DFT results

When hexagonal Mn₂Ir₃Ge [P6₃/mmc] is calculated with PET-OMat-S (machine-learned potential) (remark: not the ground state), the modulus of rigidity (Hill average) is 48.20 GPa, the VRH-averaged elastic modulus E is 133.6 GPa, the C11 is 293.3 GPa, the C12 is 152.4 GPa, the C13 is 128.2 GPa and the C33 is 359.1 GPa. When alpha-nitrogen (N) (P213 before optimization) is calculated with r2SCAN+D3(BJ), the structural energy difference relative to the R-3c form is -1.72 meV/atom. When tetragonal Sc₆Ru₄CuAu [I4/mmm] (+3% shear, axes [100] and [001]) is calculated with PBEsol, the density of states N(E) averaged over approximately E_F ± 0.4 eV is 0.492 states/eV per atom, the strain energy per atom is 2.614 meV/atom and the shearing stress (τ) is 1.673 GPa. We ran PBEsol on tetragonal Cs₄KCuO₂Se [P4/mmm] (remark: doubtful) and found that its m_h* (harmonic average over directions) is 1.951 m₀. We ran HSE06 on cubic BaCaRuInO₆ [F-43m] (cell parameters taken from BaCaRuAlO₆) and found that its largest atomic spin magnetic moment is 1.734 μ_B. We ran LDA on monoclinic Ba₃TaSe₆ [C2/m] and found that its volume per atom is 29.9 A^3/atom. When tetragonal LuBiAl₂O₆ [P4/mmm] is calculated with HSE06, the calculated minimum direct energy gap is 4.500 eV. We ran PBEsol on trigonal Ga₂AlN₂P [P3m1] and found that its density of states N(E) averaged over approximately E_F ± 0.2 eV is 0.098 states/eV per atom. When rhombohedral Ba₂LaTaO₆ [R-3] (uniaxial strain ε = +0.75% along [1-100]) is calculated with HSE06, the calculated minimum direct energy gap is 5.204 eV, the strain energy per atom is -0.478 meV/atom and the σ (uniaxial, tension positive) is 0.615 GPa. We ran r2SCAN on Ba2GaNbO6 [P4/mmm] (remark: without LO-TO splitting) and found that its highest phonon wavenumber at q = 0 (without LO–TO splitting) is 689 cm-1. We ran PBEsol on Co3PtNi2 [P2/m] (remark: without LO-TO splitting) and found that its highest phonon wavenumber at q = 0 (without LO–TO splitting) is 289 cm-1. We ran PBEsol on monoclinic Cd₂Hf₃O₈ [C2/m] and found that its conduction-band effective mass is 0.40 m₀.